First-principles data

With BEEF-vdW, we obtain for ZrIrCuIn (F-43m) a formation energy of -0.41 eV per atom.
With LAK, we obtain for MgHgSn2As3P (P1) (+1.5% biaxial strain parallel to (001)) a calculated smallest direct gap of 0.497 eV.
With TASK, we obtain for AuSiAs (R3m) (remark: doubtful) a hole mass (harmonic mean over directions) of 0.202 m_e.
With r2SCAN, we obtain for W5Mo (P4/mmm) a resistivity times mean free path, ρλ (along c) of 8.776 10⁻¹⁶ Ω m².
Calculations on SrCuInSe3 (P2_1/m) with PBEsol (remark: without LO-TO splitting) yield a highest zone-center phonon frequency of 203 cm⁻¹.
With PBEsol, we obtain for wurtzite AlP (+1% biaxial strain parallel to (0001)) a calculated band gap of 1.79 eV. As measured, unstrained AlP (F-43m) has a band gap of 2.45 eV (300 K, indirect).
With r2SCAN+SOC, we obtain for Ca4YScS6 (C2/m) a density of states within about 0.4 eV of the Fermi level of 0.336 states/eV per atom.
With B3LYP, we obtain for TlTeH (P-1) (remark: doubtful: the step to a band edge, which was taken from another method's bands, may not hold here) a calculated band gap of 0.64 eV.
Calculations on AlGaAs2O8 (I-4m2) with LDA yield a hole mass (harmonic mean over directions) of 1.671 m_e.
Calculations on MgYCu2 (P6_3/mmc) with PET-OMat-S (machine-learned potential) yield a shear modulus (Hill average) of 23.42 GPa, a Young's modulus (Hill average) of 62.92 GPa, an elastic constant C11 of 95.41 GPa, an elastic constant C12 of 55.01 GPa, an elastic constant C13 of 49.41 GPa and an elastic constant C33 of 104.5 GPa.
Calculations on Mn2HgSeTe2 (Cm) with PBEsol (remark: not the ground state) yield a density of states within about 0.2 eV of the Fermi level of 0.278 states/eV per atom, a spin polarisation near the Fermi level of -41.71 % and a largest spin moment on one atom of 4.298 μB.
Calculations on V2SiO5 (I4_1/amd) with PBEsol (remark: without LO-TO splitting) yield a highest zone-center phonon frequency of 965 cm⁻¹.